Simulation summary

crystal & system & method & remark & log10 of the uptake rate on Rh(111) over that on HfO2 (250 °C) & log10 of the uptake rate on Rh(111) over that on HfO2 (400 °C) & log10 of the uptake rate on Rh(111) over that on HfO2 (550 °C) \\
\hline
clean Rh(111) compared with amorphous HfO$_{2}$ with an OH density of 6.7 nm⁻² & initial uptake of MoO2Cl2 with no inhibitor, at 10 Pa precursor & transition-state theory on r²SCAN+rVV10 (no better than guessing on published processes) & this method missed its lab check on sticking probabilities; first steps on ideal surfaces, not a film's selectivity; one patch of a glass that a learned potential made; this approach missed its lab check on selectivity; uptake on Rh(111) may be too high & 0.0 & 0.0 & 0.0 \\